Computed values

Crystal; Symmetry; System; Method; Remark; Result
orthorhombic PbSnTe2; Pmma; -; DFT (PBEsol); doubtful; near-Fermi-level density of states (DOS, window half-width ≈ 0.2 eV) 0.118 states/eV per atom
orthorhombic In2Al2N3P; Pmm2; (001) biaxial strain, ε = +2.25%; r2SCAN meta-GGA; -; "near-Fermi-level density of states (DOS, window half-width ≈ 0.2 eV) 0.050 states/eV per atom; ΔE vs. the undeformed cell 6.509 meV atom⁻¹; average in-plane stress (σxx + σyy)/2 (tensile > 0) 3.127 GPa"
trigonal TiSnS3Te; P3m1; +1% biaxial strain in (0001), no Poisson relaxation; DFT-LDA; doubtful; near-Fermi-level density of states (DOS, window half-width ≈ 0.2 eV) 0.187 states/eV per atom
trigonal WNbS2Se2; P3m1; (0001) biaxial strain, ε = +2.4%; GFN1-xTB (tight binding); -; "near-Fermi-level density of states (DOS, window half-width ≈ 0.2 eV) 0.807 states/eV per atom; ΔE vs. the undeformed cell 10.61 meV atom⁻¹; average in-plane stress (σxx + σyy)/2 (tensile > 0) 3.733 GPa"